First-principles data

crystal, case, method, remark, result
"TiO₂(001) (anatase, hydroxylated, terminal OH at 4.7 nm⁻²)", "Ti atom (in Br2Ti; bonded to 2 Br, and to 2 O of the surface) of the adsorbed product of the step O-H* + O-TiBr3* → (O)2TiBr2* + HBr (earlier: TiBr4 binds at O-H and loses Br as HBr), adsorption density 0.78 nm⁻²", r2SCAN ΔSCF on r2SCAN+rVV10 geometries, "its lab check passed, but had no case like this; the real surface's full reconstruction is left out; its calibration, in a metal, may not carry over; the product may have lower forms; less sure for a transition metal in a compound", "Ti 2p3/2 core ionization energy (relative to the vacuum level of the surface with no adsorbate, calibrated using one experimental peak) 462.89 eV"
bare C54-phase TiSi₂(001), "surface Ti atom (bonded to 8 Si, and to Cl of the adsorbate; 0.1 Å above the adsorbate-free surface's top heavy atom; one of 2 alike) beside reacted SnCl4 (split into Cl2Sn (on Si and Ti) and 2 × Cl (on Ti)), adsorption density 0.64 nm⁻²", RPBE ΔSCF on r2SCAN+rVV10 geometries, "its lab check passed, but had no case like this; the thin slab distorts; the surface is metastable, as it has a lower form; its calibration, in a metal, may not carry over; other products may be lower", "Ti 2p3/2 BE (vs. EF, one-point calibration to experiment) 454.23 eV"
TiN(111)/orthorhombic Hf₀.₅Zr₀.₅O₂/TiN(111) stack, Ti atom (bonded to 3 N at 2.07 to 2.11 Å and 1 O at 2.15 Å; 4.1 Å from the defect's centre; in the electrode's outer plane that the polarization points away from) at F on O's site (1.4 Å outside the electrode's outer plane that the polarization points away from) in a stack, r2SCAN ΔSCF, atoms' shifts narrowly missed their lab check; one small model of the interface; atoms move off their sites; the stack's own moments are left out, Fermi-level-referenced Ti 2p3/2 binding energy (calibrated with one measured line) 454.82 eV; Ti 2p core-level shift relative to the mean binding energy inside the defect-free electrode -0.29 eV
monoclinic HfO2(010) between TiN(001) electrodes, Ti atom (bonded to 5 N at 2.02 to 2.17 Å and 1 O at 2.18 Å; bonded to the added O; 4.2 Å into the electrode from the electrode's outer plane) at O on N's site (4.2 Å into the electrode from the electrode's outer plane) in a stack, LAK ΔSCF on r2SCAN geometries, "atoms' shifts narrowly missed their lab check; one small model of the interface; the stack has a lower, rebuilt form", Fermi-level-referenced Ti 2p3/2 binding energy (calibrated with one measured line) 454.88 eV; Ti 2p core-level shift relative to the mean binding energy inside the defect-free electrode -0.08 eV
TiN(001)/a-ZrO₂/TiN(001) MIM structure with 5.2 added oxygen atoms per nm², Ti atom (bonded to 3 O at 1.90 to 2.24 Å and 4 N at 2.01 to 2.64 Å; bonded to the added O; 0.5 Å outside the electrode's outer plane) at O on N's site (in the electrode's outer plane) in a stack, PBEsol ΔSCF on r2SCAN geometries, atoms' shifts narrowly missed their lab check; one small model of the interface, "Fermi-level-referenced Ti 2p3/2 binding energy (calibrated with one measured line) 456.64 eV; Ti 2p core-level shift relative to the mean binding energy inside the defect-free electrode 1.11 eV; initial-state (IS) core-level shift ΔEIS of Ti 2p, with the mean binding energy inside the electrode of the defect-free system taken as zero 1.14 eV; ΔEB(Ti 2p), final-state component, with zero at the mean line inside the electrode of the defect-free stack -0.03 eV"
clean (100) surface of TiN, "surface Ti atom (bonded to 5 N, and to O of the adsorbate; 0.1 Å below the adsorbate-free surface's top heavy atom; one of 4 alike) beside the adsorbed product of the step CCTBA → CO* + C11H10Co2O5* (CCTBA dissociates at its Co-C bond), adsorption density 0.86 nm⁻²", PBEsol ΔSCF on r2SCAN+rVV10 geometries, "its lab check passed, but had no case like this; its calibration, in a metal, may not carry over; the product may have lower forms", "Ti 2p3/2 BE (vs. EF, one-point calibration to experiment) 454.99 eV"
"bare CoSi2(111), ending in a Si-Co-Si trilayer", "Ti atom (bonded to 4 O, and to Co of the surface) of intact adsorbed Ti(OMe)4, coverage 0.91 per nm²", PBEsol ΔSCF on r2SCAN+rVV10 geometries, "its lab check passed, but had no case like this; its calibration, in a metal, may not carry over; less sure for a transition metal in a compound", "Ti 2p3/2 BE (vs. EF, one-point calibration to experiment) 455.76 eV"
bare β-Si3N4(0001), "Ti atom (bonded to 4 N, and to N of the surface) of intact adsorbed Ti(NMe2)4, coverage 0.67 per nm²", HSE06 ΔSCF on r2SCAN+rVV10 geometries, "its lab check passed, but had no case like this; the surface is metastable, as it has a lower form; its calibration, in a metal, may not carry over; at best metastable, as a reacted form is lower; less sure, as electrons probably drifted into a level that the hole pulls down; less sure for a transition metal in a compound", "Ti 2p3/2 core ionization energy (relative to the vacuum level of the surface with no adsorbate, calibrated using one experimental peak) 462.87 eV"